{"formula": "BiGaPt2Ti2(101)", "sg": "I-42d, No. 122", "case": "terminated by half a plane of Pt, with TiBi beneath", "xc": "DFT-r2SCAN", "perpendicular relaxation of the outermost platinum atoms away from the slab's central plane [angstrom]": -0.34}
{"formula": "La3Pt4", "sg": "R-3, No. 148", "case": "neutral Pt vacancy (V_Pt), site 3b at 0 0 0.5, Pt-rich", "xc": "DFT-r2SCAN", "E_form [eV]": 1.55}
{"formula": "O5Pr2Ti(110)", "sg": "Pnma, No. 62", "case": "terminated by 2 O (out of 3 O), with O (out of 3 O) and Ti beneath", "xc": "DFT-r2SCAN", "E_surf [J m-2]": 0.94}
{"formula": "B6Ba2MgO12", "sg": "R-3, No. 148", "case": "substitutional F on the O site (F_O), site 18f at 0.01 0.77 0.08, in the growth that favours it most", "xc": "r2SCAN with HSE06 band edges", "defect formation energy at the valence band maximum (q = +1) [eV]": -2.36, "defect formation energy at the valence band maximum (q = 0) [eV]": 2.87, "defect formation energy at the valence band maximum (q = -1) [eV]": 7.55}
{"formula": "BeGaI3", "sg": "Ama2, No. 40", "xc": "r2SCAN+rVV10", "average volume per atom [A^3/atom]": 34.6}
{"formula": "h-BN", "case": "B–H defect pair (B_N–H_i)", "xc": "DFT-r2SCAN", "binding energy of the complex for (B_N-H_i) (q = +1) formed from B_N (q = 0) + H_i (q = +1) (isolated defects minus complex) [eV]": 0.68, "binding energy of the complex for (B_N-H_i) (q = 0) formed from B_N (q = -1) + H_i (q = +1) (isolated defects minus complex) [eV]": 2.99, "binding energy of the complex for (B_N-H_i) (q = -1) formed from B_N (q = 0) + H_i (q = -1) (isolated defects minus complex) [eV]": 2.86}
{"formula": "Rb5InPb8", "sg": "R-3m", "case": "(01-12) surface, ending in RbPb over Rb", "xc": "DFT-r2SCAN", "direction-averaged surface stress (tensile positive) [N/m]": 0.1}
{"formula": "Al7GaN8(021)", "sg": "Cm, No. 8", "case": "Al4N4-terminated, with GaAl3N4 beneath, from the bulk band edges", "xc": "DFT-HSE06", "EA [eV]": 1.40}
{"formula": "Ag2SSe2Sn", "sg": "Cmc2_1, No. 36", "case": "substitutional Sb on the Sn site (Sb_Sn), in the growth that favours it most", "xc": "r2SCAN+rVV10 with HSE06 band edges", "remark": "further charges may be stable", "E_form (E_F at midgap) [eV]": 0.48}
{"formula": "Si2N2O", "sg": "Cmc21", "case": "Al on Si's site next to B on Si's site", "xc": "DFT-HSE06", "binding energy of the complex for (Al_Si-B_Si) (q = +1) formed from Al_Si (q = 0) + B_Si (q = +1) (isolated defects minus complex) [eV]": 0.39, "binding energy of the complex for (Al_Si-B_Si) (q = 0) formed from Al_Si (q = 0) + B_Si (q = 0) (isolated defects minus complex) [eV]": 0.59, "binding energy of the complex for (Al_Si-B_Si) (q = -1) formed from Al_Si (q = -1) + B_Si (q = 0) (isolated defects minus complex) [eV]": 0.41, "binding energy of the complex for (Al_Si-B_Si) (q = -2) formed from Al_Si (q = -1) + B_Si (q = -1) (isolated defects minus complex) [eV]": -0.64}
{"formula": "BaCa2S4Sr", "sg": "Imma, No. 74", "xc": "r2SCAN+rVV10", "convex hull distance ΔE_hull [meV per atom]": 42, "crystal binding energy relative to isolated atoms [eV atom⁻¹]": 5.05, "ρ [g/cc]": 3.42}
{"formula": "LiSi2N3", "sg": "Cmc21", "case": "O on N's site, site 4a at 0 0.23 0.57, in the growth that favours it most", "xc": "r2SCAN with HSE06 band edges", "defect formation energy at the valence band maximum (q = +1) [eV]": -2.58, "defect formation energy at the valence band maximum (q = 0) [eV]": 2.67, "defect formation energy at the valence band maximum (q = -1) [eV]": 7.07, "defect formation energy at the valence band maximum (q = -2) [eV]": 12.85, "defect formation energy at the valence band maximum (q = -3) [eV]": 18.91}
{"formula": "cuprite Cu2O", "case": "Mg–Na defect pair (Mg_Cu–Na_Cu)", "xc": "DFT-HSE06", "binding energy of the complex for (Mg_Cu-Na_Cu) (q = +1) formed from Mg_Cu (q = +1) + Na_Cu (q = 0) (isolated defects minus complex) [eV]": 0.61}
{"formula": "4H-CSi", "case": "substitutional B on the C site (B_C)", "xc": "DFT-r2SCAN", "(+/0) CTL above the VBM [eV]": -0.10, "(0/-) CTL above the VBM [eV]": 0.34, "measured": "CSi (4H, P63mc): defect level above the valence band = 647 meV, or 0.647 eV (for B, acceptor, cubic site, photoluminescence)"}
{"formula": "CdMgSe2", "sg": "R3m, No. 160", "case": "Cd on the Se site (Cd_Se), site 3a at 0 0 0.88, in the growth that favours it most", "xc": "r2SCAN+rVV10 with HSE06 band edges", "E_form (E_F at midgap) [eV]": 2.06}
{"formula": "V9O17", "sg": "P-1", "case": "(001) surface, ending in O over V2O, O and O", "xc": "DFT-r2SCAN", "direction-averaged surface stress (tensile positive) [N/m]": 1.3}
{"formula": "Ba3Nb2O18P4(001)", "sg": "P-1, No. 2", "case": "O-terminated, with BaO beneath", "xc": "DFT-r2SCAN", "direction-averaged surface stress (tensile positive) [N/m]": 0.0}
{"formula": "full-Heusler Co2GaV(111)", "case": "terminated by half a plane of Ga, with Co beneath", "xc": "DFT-r2SCAN", "E_surf [J m-2]": 2.84}
{"formula": "Al4Mo(001)", "sg": "Cm, No. 8", "case": "Al-terminated, with Mo beneath", "xc": "DFT-r2SCAN", "work function Φ [eV]": 4.22}
{"formula": "S3SiTl2", "sg": "P-1, No. 2", "case": "substitutional Pb on the Tl site (Pb_Tl), site 2i at 0.31 0.26 0.61", "xc": "r2SCAN+rVV10 with HSE06 band edges", "ZPL energy for hole capture by the 0 charge state [eV]": 2.18, "Franck–Condon shift for hole capture at charge 0 [eV]": 0.49, "avg. phonon energy (h⁺ capture at q = 0) [meV]": 19, "lower-bound Huang-Rhys factor for capture of a hole by the defect with charge 0": 25.4, "classical nonradiative hole-trapping barrier (defect charge 0 before capture) [eV]": 1.47, "PL band maximum ħω_max for radiative capture of a VBM hole in charge state 0 [eV]": 1.69}
{"formula": "BaZn2Al2", "sg": "I4/mmm", "case": "(112) surface, ending in Zn over BaAl2", "xc": "DFT-r2SCAN", "E_surf [J m-2]": 0.76}
{"formula": "HgCdTe2", "sg": "Pmn21", "case": "interstitial H", "xc": "r2SCAN+rVV10 with HSE06 band edges", "(+/0) CTL above the VBM [eV]": 0.71, "(+/0) CTL below the CBM [eV]": 0.00}
{"formula": "CaPdSn(001)", "sg": "Pnma, No. 62", "case": "Ca-terminated, with Pd beneath", "xc": "DFT-r2SCAN", "direction-averaged surface stress (tensile positive) [N/m]": 1.0}
{"formula": "Lu2O4Sr(001)", "sg": "Pnma, No. 62", "case": "O-terminated, with O and Sr beneath, from the bulk band edges", "xc": "DFT-HSE06", "EA [eV]": 0.91}